With HSE06, we obtain for InCdPSe [R3m, #160] (uniaxially strained by -3% along [0001]) a calculated lowest direct bandgap of 1.254 eV. With r²SCAN+rVV10, we obtain for Zn2Cd3MgO6 [P3m1, #156] a calculated lowest direct bandgap of 0.398 eV. With rVV10, we obtain for NiO2F2 [P-1, #2] ([010] axis strained by +2.4%, remaining dimensions unchanged) a calculated lowest direct bandgap of 0.730 eV. With HSE06, we obtain for ZnAgLaSb2 [P3m1, #156] a calculated lowest direct bandgap of 0.467 eV. Calculations on TiZrPt2S4Se4 [C2/m, #12] with optB88-vdW yield a calculated lowest direct bandgap of 0.299 eV. With GW (G0W0 from HSE06), we obtain for PtZrHfS6 [Cm, #8] a calculated lowest direct bandgap of 2.192 eV. With PBEsol, we obtain for Rh2SrP2 [P3221, #154] (remark: doubtful: the gap is so narrow that the bands may be crossed or inverted) a calculated lowest direct bandgap of 0.330 eV. With WC, we obtain for Fe2LiIO6 [R3, #146] (constrained to the LiNi2IO6 lattice) a calculated lowest direct bandgap of 0.757 eV. With r2SCAN, we obtain for ZrHf2S6 [Cm, #8] a calculated lowest direct bandgap of 1.443 eV. Calculations on ordered InAs0.25Sb0.75 [Pmm2, #25] (-1% equibiaxial strain in (001)) with HSE06 yield a calculated lowest direct bandgap of 0.222 eV, a strain energy per atom of 1.514 meV/atom and an avg. in-plane stress (+ = tension) of -0.732 GPa. Calculations on BeTe [F-43m, #216] (uniaxially strained by -1.5% along [110]) with CAM-B3LYP yield a calculated lowest direct bandgap of 7.127 eV, a strain energy per atom of 2.334 meV/atom and an axial stress under uniaxial loading (tensile positive) of -1.753 GPa. As measured, unstrained BeTe (zinc blende, F-43m) has a smallest direct gap of 4.1 eV (300 K, optical reflection). Calculations on Zn2Be2STe3 [P-4m2, #115] with HSE06 yield a calculated lowest direct bandgap of 2.212 eV. Calculations on TiAg2Na2S4 [C222, #21] with PBEsol yield a calculated lowest direct bandgap of 1.515 eV. Calculations on GaIn5Sb6 [C222, #21] with PBE0 yield a calculated lowest direct bandgap of 0.800 eV. With r2SCAN, we obtain for cubic GaN (uniaxially strained by +1.5% along [111]) a calculated lowest direct bandgap of 2.009 eV. In the lab, unstrained GaN (zincblende, F-43m) shows a band gap of 3.28 eV. With DSH, we obtain for HfAg2LiNaS4 [P-42m, #111] (+1% equibiaxial strain in (001)) a calculated lowest direct bandgap of 4.786 eV.